Within DFT-HSE06, a disordered solid solution of CdSe1−xSx (x = 0.743) (F-43m) is found to have a calculated band gap with spin-orbit coupling of 1.89 eV, a calculated gap bowing of 0.22 eV and a bowing with spin-orbit coupling of 0.27 eV. S(C)–S(C) in 4H-SiC (P63mc) was studied in DFT-r2SCAN (remark: S_C–S_C(+4) may not be converged), where its transition level above valence band (+4/+3) equals 1.15 eV. Within r2SCAN with HSE06 band edges, Mg(Cu) in Cu4CdZnSn2S8 (P-42m) (optimal growth conditions for forming the defect) is found to have a formation energy with Fermi level in mid gap of 0.42 eV. Within r2SCAN+rVV10, V(Ba)[0] in Ba2S3 (I41md) (4a site (0, 0, 0.4), Ba-rich conditions) is found to have a change of net moment of 0.0 μB.